DFT results

Crystal & Space group & Method & Result \\
\hline
RbTiCl5 & Imm2 & HSE & computed VBM–CBM gap 3.7 eV \\
Cs2PbZnBr6 & No. 225 & r2SCAN+rVV10 & me* 0.28 m_0 \\
Fe3IrPt4 & No. 51 & r²SCAN & volume per atom 14 Å³ per atom \\
Na2PmYS4 & P2/m & r²SCAN & volume per atom 23 Å³ per atom \\
Pd2ZnIn & No. 225 & r²SCAN & free-carrier plasma energy without interband screening 8.17 eV; lowest bulk plasmon energy 12.04 eV; plasmonic FOM (−Re ε/Im ε) at 633 nm 2.5; solar energy absorption of an opaque layer 25 %; light transmittance τv of a 10 nm layer 63 %; avg. Im ε_inter for λ from 800 to 2500 nm 2.7 \\
CaPb2Br6 & No. 166 & r2SCAN+rVV10 & ΔE_hull 31 meV atom⁻¹; cohesion energy 3.36 eV/atom; ρ 5.05 g cm⁻³; SOC-corrected formation energy -1.375 eV/atom \\
MgPd6As & No. 123 & r²SCAN & ε2 at 3 eV excluding the intraband (Drude) term 13; ε2 at 5 eV excluding the intraband (Drude) term 6.1 \\
Sc3Mo & No. 62 & r²SCAN & free-carrier plasma energy without interband screening 1.87 eV; minimum Drude plasma frequency over polarization directions 1.65 eV; lowest bulk plasmon energy 10.10 eV; plasmonic FOM (−Re ε/Im ε) at 633 nm 0.02; solar energy absorption of an opaque layer 39 %; light transmittance τv of a 10 nm layer 16 % \\
CoNiPt & No. 11 & r²SCAN & nearest-neighbour spacing d(Ni–Ni) 2.45 Å; shortest Co–Ni bond length 2.52 Å; shortest Ni–Pt bond length 2.53 Å \\
CrPt9Sb2 & P4/mmm & r²SCAN & bulk modulus 210 GPa \\
K2FeS2F & No. 164 & r²SCAN & me* 4.30 m_0 \\
SrNi2Ga2 & No. 129 & r²SCAN & shortest Ni–Ga bond length 2.41 Å; shortest Sr–Ni bond length 3.18 Å \\
Sr2Ga & No. 12 & r2SCAN+rVV10 & d(log moment)/d(log volume) -0.91; bulk modulus under hydrostatic loading 19.8 GPa \\
Ca3Y & No. 166 & r²SCAN & PDOS(EF) of calcium 3d orbitals per eV per atom of Ca 0.58; PDOS(EF) of yttrium 4d orbitals per eV per atom of Y 1.32 \\
CaZnGa & P63/mmc & r²SCAN & calcium electric field gradient (Vzz) 0.19 ×10²¹ V/m²; electric field gradient asymmetry η at the calcium nucleus 0.00; magnitude of e²qQ/h at the Ca site 0.184 MHz; highest pure quadrupole resonance frequency of calcium 0.039 MHz; zinc electric field gradient (Vzz) 8.42 ×10²¹ V/m²; electric field gradient asymmetry η at the zinc nucleus 0.00 \\
NaAg5Cl6 & No. 12 & r²SCAN & E_f -0.9 eV/atom \\